Calculated properties

## orthorhombic AlMgY [Imma]
DFT (r2SCAN) results
plasma energy ħω_p: 4.07 eV
v_F,rms: 4.84 ×10⁵ m/s
figure of merit ρ_0λ: 15.3 ×10⁻¹⁶ Ω m²
minimum plasma energy ħω_p: 3.80 eV
ω_p,max: 4.54 eV
ρλ product along the best axis: 12.7 ×10⁻¹⁶ Ω m²